Calculated properties

1. Ti3GeO (Cmcm, no. 63): r2SCAN meta-GGA bulk modulus 176 GPa
2. Ba2LaFeO6 (Fm-3m, no. 225): r²SCAN+U bulk modulus 131 GPa
3. HfSbTe (Immm, no. 71): r2SCAN meta-GGA bulk modulus 81 GPa
4. MgInAlGeAs4 (I-4): r2SCAN meta-GGA bulk modulus 63 GPa
5. MgNi (Pm-3m, no. 221): r2SCAN meta-GGA bulk modulus 97 GPa
6. tetragonal SnP: r2SCAN meta-GGA bulk modulus 66 GPa
7. CdAl2GeN4 (Pmn21, no. 31): r²SCAN+rVV10 bulk modulus 190 GPa
8. NiZr(BO3)2 (R-3, no. 148): r²SCAN+U bulk modulus 171 GPa
9. Li5Ir4F (P2/m): r²SCAN+rVV10 bulk modulus 124 GPa
10. skippenite (Bi2TeSe2): r²SCAN+rVV10 bulk modulus 33 GPa
11. Ca2CuNi2V3O12 (P21/c, no. 14): r²SCAN+U bulk modulus 101 GPa
12. NaLi2In3Se3S3 (P31m, no. 157): r²SCAN+rVV10 bulk modulus 50 GPa
13. InSiPS (R3m, no. 160): r²SCAN+rVV10 bulk modulus 36 GPa
14. Mo2CF2 (P-3m1): r²SCAN+D4 bulk modulus 97 GPa
15. Eu2Cu9In8 (R-3m, no. 166): r2SCAN meta-GGA bulk modulus 86 GPa
16. LaAg4Cd8 (I4/mcm, no. 140): GGA-PBEsol bulk modulus 76 GPa
17. Ru5Si3 (Pbam, no. 55): r2SCAN meta-GGA bulk modulus 268 GPa
18. CsGaTe2 (C2/c): r²SCAN+rVV10 bulk modulus 21 GPa
19. Li7Mg6Pd6AgSn7 (R3, no. 146): r²SCAN+rVV10 bulk modulus 79 GPa
20. Zr4N3 (P4/mmm, no. 123): r2SCAN meta-GGA bulk modulus 216 GPa
21. NaAlTe2 (P-1, no. 2): r2SCAN meta-GGA bulk modulus 19 GPa
22. CuVF5 (C2/c, no. 15): r2SCAN meta-GGA bulk modulus 50 GPa
23. CsSH (I4/m, no. 87): r2SCAN meta-GGA bulk modulus 16 GPa
24. LuWB4 (Pbam, no. 55): r2SCAN meta-GGA bulk modulus 236 GPa